Crystal  Case  measured  Method  Remark  Electron effective mass [m0]
TiO₂-B  shear strain of +6.75% between the [001] and [010] directions  unstrained TiO2 (anatase, I41/amd): electron mass 1 m_e (smallest effective mass, slightly oxygen-deficient)  GFN1-xTB (tight binding)  doubtful  2.47